Formula  Space group  Case  Method  Remark  Surface formation energy [J m⁻²]
scandium zirconium nitride (ScZr<sub>2</sub>N<sub>3</sub>)  P-3m1  (10-12) slab  DFT (r2SCAN)  -  1.55
Pd<sub>5</sub>In<sub>3</sub> intermetallic  Pbam  (031) slab  DFT (r2SCAN)  -  1.21
sodium rhodium arsenide (NaRh<sub>6</sub>As<sub>4</sub>)  P-6m2  (10-10) slab  DFT (r2SCAN)  -  1.36
MgNi<sub>2</sub>Sn<sub>2</sub> intermetallic  P-3m1  (10-10) slab, spin polarization neglected  DFT (r2SCAN)  -  1.00
Li2SnSe3  Cc  (100) surface  r2SCAN+rVV10  may be polar  0.48
Li<sub>2</sub>AgGa<sub>2</sub> intermetallic  R-3m  (01-18) slab  DFT (r2SCAN)  -  0.67
calcium tin sulfide (Ca<sub>4</sub>SnS<sub>5</sub>)  I4/mmm  (110) slab  DFT (r2SCAN)  -  0.44
InGaO<sub>3</sub> II  -  (10-11) slab  r2SCAN+rVV10  -  1.63
BaCaSn intermetallic  Pnma  (101) slab  DFT (r2SCAN)  -  0.57
Heusler Co<sub>2</sub>VAl  -  (331) slab  DFT (r2SCAN)  -  2.98
Sr<sub>2</sub>PBr  R-3m  (10-14) slab  r2SCAN+rVV10  -  0.52
L10 NiPt  P4/mmm  (101) surface  DFT (r2SCAN)  -  1.77